Calculated properties

- chabazite-type SiO₂ with 1 bridging CF₂ groups: the DFT code (rVV10) elastic modulus under isotropic strain 40.9 GPa, DC dielectric constant 2.99, H₂O binding energy 45.7 kJ mol⁻¹
- orthorhombic RbGeI₃ (Pna2₁, orthorhombic): r2SCAN+rVV10 heat of formation -0.88 eV per atom
- Tl8Sm7InSe16 (C2/m): r2SCAN+rVV10 heat of formation -1.46 eV per atom
- monoclinic Lu₃InSe₆ (001) (C2/m, monoclinic): r2SCAN+rVV10 ionisation energy 5.49 eV